Computed values

Calculations on the gas-phase reaction GaH2Me → GaH + CH4 with transition-state theory on CCSD(T)//PBE0-D3(BJ) (remark: not checked against measurements) yield a log10(k∞/s⁻¹) at 200 °C of -15.6, a log10(k∞/s⁻¹) at 300 °C of -10.4 and a log10(k∞/s⁻¹) at 400 °C of -6.8.
Calculations on the gas-phase reaction AlMe2(NiPr2) → AlHMe2 + iPrN=CMe2 with transition-state theory on r²SCAN-D4//PBE0-D3(BJ) (remark: not checked against measurements; the saddle lies below the separated products) yield a log10(k∞/s⁻¹) at 200 °C of 0.8.